crystal  space group  system  method  remark  electron effective mass m* [m_e]
Mg3HgS4  Cmmm  -  DFT (r2SCAN)  -  0.26
SrN3F  P2_1/m  -  BEEF-vdW  -  1.41
Zn2SnSe2S2  C2  -  DFT-PBEsol  -  0.16
Ca2CdP2  P3m1  -  DFT-PBEsol  -  0.11
Cs2SrZnI2Br4  I4/mmm  -  DFT (r2SCAN)  -  0.34
Al2SbAs  P-4m2  1 + 1 superlattice  LDA (VWN)  -  0.11
CaLu2O4  Fd-3m  -  DFT (r2SCAN)  -  0.41
NaRa2O6I  Fm-3m  -  r²SCAN+D3(BJ)  -  0.46
KNaPH  P3m1  -  DFT-PBEsol  -  0.27
CdMg2S2O  Cm  -  DFT (LDA)  -  0.18
Mg2ZnCd2O5  Imm2  -  DFT (LDA)  -  0.17
Rb2AuBi  Cmcm  -  TASK  -  0.55
SbInF6  R-3  -  DFT-PBEsol  -  0.58
Ba2Sn3O8  C2/m  -  r²SCAN+D3(BJ)-ATM  -  0.38
Li2TlInI4  P2/m  -  GAM  doubtful  0.40
GaAsO4  I-4  -  DFT-PBEsol  -  0.52